{"compound": "SrMg2S3", "space_group": "P-3m1, trigonal", "system": "native magnesium interstitial (Mg(i)), at the chemical potential limit most favorable to the defect", "method": "r2SCAN with HSE06 band edges", "remark": "further charges may be stable", "formation energy with Fermi level in mid gap [eV]": 0.89}
{"compound": "BaHgSe2", "space_group": "Pmc21, orthorhombic", "system": "barium-on-mercury antisite defect (Ba(Hg)), 2b (0.5 0.14 0.51), allowed μ_i giving the lowest defect E_form", "method": "r2SCAN+rVV10 with HSE06 band edges", "formation energy with Fermi level at valence band top (charge +2) [eV]": 1.35, "formation energy with Fermi level at valence band top (charge +1) [eV]": 0.94, "formation energy with Fermi level at valence band top (charge 0) [eV]": 1.29, "formation energy with Fermi level at valence band top (charge -2) [eV]": 5.00}